Crystal, System, Method, Remark, Result
am-InGaZnO4, "In atom (bonded to 6 O; 3.92 Å from the defect) at an O vacancy holding one H (charge +1; as H on metal; the missing O was bonded to 1 In, 1 Ga and 1 Zn; nearest metals Ga at 1.7 Å, Zn at 2.1 Å, In at 2.3 Å, Zn at 2.8 Å and Zn at 3.0 Å)", r2SCAN, "such values missed their lab check, which had only other elements; a learned potential made the glass", ¹¹⁵In NMR quadrupolar coupling parameter C_Q -198 MHz; asymmetry parameter η of the electric field gradient tensor 0.59
unsupported (100) nanosheet comprising 6 cationic layers of m-ZrO2 (P21/c), "28 Å² surface cell, 1 NH3 added to each of the top and bottom faces", r²SCAN+rVV10, not checked against measurements, "distance between cation planes 1 and 2, counting inward from the surface (average of top and bottom faces) 2.229 Å; distance between cation planes 2 and 3, counting inward from the surface (average of top and bottom faces) 2.807 Å; distance between cation planes 3 and 4, counting inward from the surface (average of top and bottom faces) 2.257 Å"
gaseous Hf(SiMe3)Cl3, name: trichloro(trimethylsilyl)hafnium, ωB97M-V//ωB97X-D3(BJ), not checked against measurements, IE_v 8.68 eV; adiabatic IP 7.98 eV; vertical electron affinity EA_v 0.76 eV; adiabatic electron affinity EA_ad 1.15 eV; vertical detachment energy of the anion 1.86 eV
F-43m InP containing 3.1×10²⁰ cm⁻³ of Bi_P defects (1.56% of P sites), "periodic supercell, dopant charge state q = 0, undoped r2SCAN+rVV10 cell parameters, site point group -43m", r2SCAN, not checked against measurements, average first-shell distance around bismuth 2.785 Å; Bi off-centering distance 0.00 Å; mean NN distance dNN of the replaced atom (undoped host) 2.549 Å
Mo(CH3)Cl(ads) → Mo(CH3)(ads) + Cl(ads) on the Mo(110) surface, -, harmonic transition-state theory on rev-vdW-DF2, this method missed its lab check on barriers; an earlier saddle may be higher, log10(kf/s⁻¹) at 200 °C 8.8; log10(kf/s⁻¹) at 300 °C 9.5; log10(kf/s⁻¹) at 400 °C 10.0; log10 of the backward rate constant in site⁻¹ s⁻¹ at 300 °C and unit coverages 11.5
"plasma-free ALD of Ru metal on Ru(0001) with 1,1'-diethylruthenocene and (CH3)2NNH2", "doses: 10 Pa for 2 s then 100 Pa for 10 s, with 5 s purges", a mean-field microkinetic model on r²SCAN+rVV10//rev-vdW-DF2 (worse than guessing on published processes), "this model missed its lab check; the model has no sink for the precursor's carbon, so any that stays limits growth; no growth of Ru, with solid C favoured; that may be false, as this functional puts deposition too far uphill", net per-cycle Ru growth at 100 °C 0.00 atoms/nm²; net per-cycle Ru growth at 200 °C 0.00 atoms/nm²; net per-cycle Ru growth at 300 °C 0.00 atoms/nm²; net per-cycle Ru growth at 400 °C 0.00 atoms/nm²
HfO2/SiO2 on Si(001), O atom (bonded to 2 Si at 1.62 to 1.69 Å with an angle of 140°; 3.4 Å from the defect's centre; 1.0 Å into the amorphous SiO2 from the Si/SiO2 interface at the channel's upper face) at a Si dangling bond (backed by three Si) (charge -1; 0.2 Å into the Si from the Si/SiO2 interface at the channel's upper face) in a stack, HSE06 ΔSCF, atoms' shifts narrowly missed their lab check; one small model of the interface, defect-induced shift in the O 1s binding energy of the same atom -0.55 eV
the gas-phase dissociation RhF(NH2) → RhF + NH2, -, r²SCAN-D4//ωB97X-D3(BJ), not checked against measurements; a ground state's spin is unsure; an electronic state is unsure, bond dissociation energy at 0 K 2.96 eV